Calculated properties

Q: What does HSE06 on r²SCAN+rVV10 geometries give for a 180° domain wall on the (100) plane of Pca2_1 HfO2 (wall preserving the tetragonal pattern but offsetting the polar layers by half a cell, Δa/a = 0% and Δb/b = +1.5% at right angles to the polar axis) (remark: not checked against measurements; no true barrier, as the top lies below an end in this method)?
A: The coherent domain-wall motion barrier per step, with O kept in its cation tetrahedron is -16.0 mJ/m².